A Nᵢ-Nᵢ pair in wurtzite GaN (charge +1, spin 1/2, about C1 symmetry, nucleus: N with 1 N at 1.39 Å and 3 Ga at 1.95 to 2.05 Å, 1.39 Å from the atom with the most spin) was studied in DFT-HSE06, where its ¹⁴N principal hyperfine coupling constant (smallest in magnitude) equals 1.99 MHz, its ¹⁴N HFC principal value Aii (second largest in magnitude) equals 2.20 MHz, its largest-magnitude principal value of the ¹⁴N hyperfine tensor equals 11.4 MHz and its part of the ¹⁴N hyperfine constant a_iso due to core-electron spin polarization equals -2.25 MHz.
A Hᵢ-N_O pair in sinoite (Si₂N₂O) (charge +1, spin 1/2, about Cs symmetry, nucleus: N with 1 H at 1.03 Å and 2 Si at 1.78 Å, part of the defect and with the most spin) was studied in DFT-HSE06, where its ¹⁴N principal hyperfine coupling constant (smallest in magnitude) equals -9.04 MHz, its ¹⁴N HFC principal value Aii (second largest in magnitude) equals -9.28 MHz, its largest-magnitude principal value of the ¹⁴N hyperfine tensor equals 88.2 MHz and its part of the ¹⁴N hyperfine constant a_iso due to core-electron spin polarization equals -32.5 MHz.
Within DFT-HSE06, P on Si's site next to interstitial H in beta-Si3N4 in P63/m (charge +1, spin 1/2, about C1 symmetry, nucleus: N with 3 Si at 1.73 to 1.74 Å, 2.41 Å from the atom with the most spin) (remark: this charge is never the stable one) is found to have a ¹⁴N principal hyperfine coupling constant (smallest in magnitude) of 2.29 MHz, a ¹⁴N HFC principal value Aii (second largest in magnitude) of 2.31 MHz, a largest-magnitude principal value of the ¹⁴N hyperfine tensor of 10.7 MHz and a part of the ¹⁴N hyperfine constant a_iso due to core-electron spin polarization of -2.53 MHz.
Interstitial C in wurtzite AlN in P63mc (charge +1, spin 1/2, about Cs symmetry, nucleus: N with 4 Al at 1.85 to 1.91 Å, 3.68 Å from the atom with the most spin, mean of 2 alike) was studied in DFT-HSE06, where its ¹⁴N principal hyperfine coupling constant (smallest in magnitude) equals 3.48 MHz, its ¹⁴N HFC principal value Aii (second largest in magnitude) equals 3.51 MHz, its largest-magnitude principal value of the ¹⁴N hyperfine tensor equals 5.92 MHz and its part of the ¹⁴N hyperfine constant a_iso due to core-electron spin polarization equals -0.59 MHz.